Calculated properties

[GGA-PBEsol] tetragonal TiNb2Hf2C5 (I4mm, No. 107), at 4 GPa: volumetric strain = -1.377 %
[GGA-PBEsol] hexagonal close-packed technetium, at 10 GPa: volumetric strain = -2.808 %
[r²SCAN] rhombohedral FeBi2LaO6 (R3, No. 146), at 10 GPa: volumetric strain = -9.249 %
[rev-vdW-DF2] rhombohedral InBN2 (R32, No. 155), at 12 GPa: volumetric strain = -14.04 %
[GGA-PBEsol] NbGa3 (I4/mmm), at 10 GPa: volumetric strain = -6.107 %
[GGA-PBEsol] HfRuMoN3 (I4mm), at 16 GPa: volumetric strain = -6.967 %
[GGA-PBE] trigonal HfSi3C2Ge2 (P3m1, No. 156), at 6 GPa: volumetric strain = -4.591 %
[GGA-PBE] Gd2MnAlO6 (R-3), at 4 GPa: volumetric strain = -2.156 %